* Ag2Se4W (#121): BEEF-vdW (remark: doubtful: it relaxed to a cell whose proportions differ from the given one's by over 8%; without LO-TO splitting) highest optical phonon frequency at Γ 276 cm^-1
* MgZn3S3Se (Cm): vdW-DF-C09 enthalpy of formation -1.1 eV atom⁻¹